First-principles data

Crystal	Case	Theory	Remark	Result
otherwise H-covered Si(001)-(2×1) with SB steps (rebonded)	reaction GeH4(g) → GeH3* + H* (dissociative adsorption) at the two atoms of the upper terrace's last dimer (bare Si and bare Si), 4.73 nm² cell	r2SCAN+rVV10	-	ΔZPE‡ (transition state minus adsorbed state) -0.02 eV; zero-point correction to ETS, with the separated reactants as the zero of energy 0.00 eV; ZPE(adsorbed state before reaction) − ZPE(separated reactants) 0.02 eV; ZPE contribution to the overall reaction energy, from the separated reactants to the product 0.05 eV
amorphous SiO2 with 4.1 OH per nm²	etch step (*O)2Si(OH)2 + HCOOH(g) → (*O)Si(OCHO)(OH)2 + *OH (HCOOH breaking the Si-O back bond; once the site has reacted with 1 H2O), at the Si that starts bonded to O at 1.61, O at 1.63, O at 1.63 and O at 1.63 Å, whose 1.63 Å bond breaks, 1.45 nm² cell	r2SCAN+rVV10	one patch of a glass that a learned potential made; one site of one small amorphous model; the surface is metastable, as it has a lower form	ΔZPE‡ (relative to the adsorbed state) -0.05 eV; ZPE correction to ETS (referenced to the separated reactants) 0.01 eV; ΔE_ZPE of adsorption into the pre-reaction state 0.06 eV; ZPE(product) − ZPE(separated reactants) 0.01 eV